First-principles data

With DFT (PBE), we obtain for hcp Hf in P6<sub>3</sub>/mmc a unit-cell edge length a of 3.207 Å, a cell parameter along the c axis of 5.063 Å, a density ρ of 13.14 g/cm3, a mean nearest-neighbour distance of 3.136 Å and a minimum interatomic distance of 3.136 Å. As measured, Hf (P63/mmc) has a = 3.2, c = 5.08 Å (hcp) and a density of 13.3 g/cm³ (hcp (A3 type), 293 K, X-ray density). Calculations on Ge on the As site (Ge<sub>As</sub>) (site 5 of 6) in monoclinic GaB<sub>5</sub>As<sub>6</sub> in Cm (on 1 of 18 sublattice sites) with DFT (PBEsol) (remark: doubtful: it includes the strain energy of another functional's geometry) yield a substitutional energy of 0.6 eV. Calculations on the (10-10) surface of Zr2CAl MAX phase in P63/mmc (8.5 Å film) with DFT (r2SCAN) yield a surface formation energy of 2.2 J m-2. Calculations on the (100) surface of Bi2O2S in I4/mmm (5.7 Å film) with PBE+D3(BJ) (remark: doubtful: it includes the strain energy of another functional's geometry) yield a surface formation energy of 1.1 J m-2. Calculations on rhombohedral Ca<sub>3</sub>AsPO<sub>8</sub> in R3m with DFT (PBEsol) yield a density ρ of 3.778 g/cm3, a mean nearest-neighbour distance of 1.776 Å, a unit-cell edge length a of 5.370 Å, a cell parameter along the c axis of 18.70 Å, an average distance from P to its 4 nearest neighbors of 1.557 Å and an average distance from As to its 4 nearest neighbors of 1.696 Å. With DFT (PBEsol), we obtain for the (10-10) surface of Ta2N in P-31m (4.6 Å film) an E<sub>vac</sub> − E<sub>F</sub> of 3.8 eV. With r²SCAN+rVV10, we obtain for N substituting for P (next to 2 Al and 2 Ga) in InGa2AlP4 in P-4m2 (1 in 16) a theoretical largest energy gap near the Fermi level of 1.095 eV and a theoretical energy separation between the highest filled and lowest empty states of 1.095 eV. Calculations on hexagonal HfTaN<sub>2</sub>(11-20) in P-6m2 (film thickness 6.1 Å) with DFT (PBE) yield an E<sub>vac</sub> − E<sub>F</sub> of 4.0 eV.